According to r2SCAN+D3(BJ), Ge at the B position (site 2 of 2) in AlB2P3 (space group P6_3mc, no. 186) (1/16 substitution) has a theoretical ε(lowest unoccupied) − ε(highest occupied) of 0.000 eV. At the r2SCAN level, a substitutional Mn dopant in hexagonal-diamond Ge (1/48 substitution) (remark: doubtful: the moment doesn't fit the electron count, so bands are partly filled on this k-mesh) shows a theoretical ε(lowest unoccupied) − ε(highest occupied) of 0.000 eV. At the PBEsol+D3(BJ) level, Pb substituting for Sb (site 3 of 4) in Bi2Sb4Se4Te5 (space group P1) (1 in 8) shows a theoretical ε(lowest unoccupied) − ε(highest occupied) of 0.000 eV. At the HSE06 level, Cd at the In position in In2GaAlTe4 (space group I-42m, no. 121) (1/8 substitution) shows a theoretical ε(lowest unoccupied) − ε(highest occupied) of 0.000 eV. According to PBEsol, Ge substituting for S in wurtzite CdS (space group P63mc) (1 in 24) has a theoretical ε(lowest unoccupied) − ε(highest occupied) of 0.273 eV. According to HSE06, a neutral As-on-Sb antisite (site 1 of 3) in In5Ga3As5Sb3 (space group Cm) (48-atom cell) has a theoretical ε(lowest unoccupied) − ε(highest occupied) of 0.061 eV. At the PBEsol level, Sn at the As position (site 5 of 6) in In7As6Sb (space group P1, no. 1) (1/12 substitution) shows a theoretical ε(lowest unoccupied) − ε(highest occupied) of 0.000 eV. At the HSE06 level, Br at the W position in hexagonal WSi2 (space group P6_222, no. 180) (1/9 substitution) shows a theoretical ε(lowest unoccupied) − ε(highest occupied) of 0.000 eV.